Simulation summary

According to HSE06, tetragonal Sr3Cu2O4I2 (space group I4/mmm) has a calculated band gap of 2.0 eV. At the HSE06 level, monoclinic Cs2K3OsO6 (space group C2/m) shows a calculated band gap of 1.4 eV. According to GW (G0W0@r2SCAN), NbVO5 (space group Pnma) has a calculated band gap of 3.5 eV. At the HSE06 level, trigonal Ba3TiSn2O9 (space group P-3m1) shows a calculated band gap of 4.3 eV. At the HSE06 level, monoclinic Li2Nb4O11 (space group C2/m) shows a calculated band gap of 4.2 eV. According to HSE06, monoclinic Cu2MgSe2 (space group P21) has a calculated band gap of 1.1 eV. At the HSE06 level, tetragonal CaCdFeF6 (space group P42nm) shows a calculated band gap of 2.7 eV. At the HSE06 level, Fr2Li3GaO4 (space group Ibam) shows a calculated band gap of 4.8 eV. According to HSE06, CdTi(PO4)2 (space group C2/m) has a calculated band gap of 3.9 eV. At the HSE06 level, triclinic C4H4O2N2 (space group P-1) shows a calculated band gap of 3.4 eV. At the HSE06 level, FePt (space group I41/amd) shows a calculated band gap of 0.0 eV. Experiment gives FePt (P4/mmm) a band gap of 0 eV (metallic, no gap). According to r2SCAN, Cs3LaSb2O6 (space group P-3m1) has a calculated band gap of 3.4 eV. At the HSE06 level, orthorhombic Y4PdSn3 (space group Pmm2) shows a calculated band gap of 0.0 eV. According to HSE06, tetragonal MnFe3N4 (space group I-42m) has a calculated band gap of 0.0 eV. At the HSE06 level, rhombohedral Rb2CaMnBr6 (space group R-3) shows a calculated band gap of 5.2 eV. According to HSE06, monoclinic CrV2Se6 (space group C2/m) has a calculated band gap of 0.0 eV. At the HSE06 level, ScTiTaO6 (space group P42nm) shows a calculated band gap of 3.9 eV. At the r2SCAN level, tetragonal Fr2TlF5 (space group P4/mmm) shows a calculated band gap of 3.8 eV. According to HSE06, monoclinic KAc2NbO6 (space group C2/m) has a calculated band gap of 5.2 eV. According to r2SCAN+rVV10, monoclinic Rb4AuH2F (space group P2/m) has a calculated band gap of 2.5 eV. According to HSE06, monoclinic KAg2GaF6 (space group P21/c) has a calculated band gap of 4.0 eV. According to HSE06, Li4PoO4 (space group Cmcm) has a calculated band gap of 3.1 eV. According to HSE06, triclinic LiAg2PdCl6 (space group P1) has a calculated band gap of 1.6 eV. At the HSE06 level, CaTeO3 (space group Pca21) shows a calculated band gap of 4.8 eV.